Simulation summary

compound & space group & system & functional & result \\
\hline
Ba2CaAs2 & Cmc21 & +3.6% biaxial strain in the (001) plane, other dimensions held & GGA-PBEsol & mean distance to the nearest neighbour 3.081 Å; shortest distance from Ca to its first shell of neighbours 2.924 Å; longest distance from Ca to its first shell of neighbours 3.055 Å \\
rhombohedral Li2TaNbO6 & R3, no. 146 & +1.5% shear strain between [11-20] and [0001] & GGA-PBE & mean distance to the nearest neighbour 1.935 Å; shortest distance from Ta to its first shell of neighbours 1.904 Å; longest distance from Ta to its first shell of neighbours 2.140 Å \\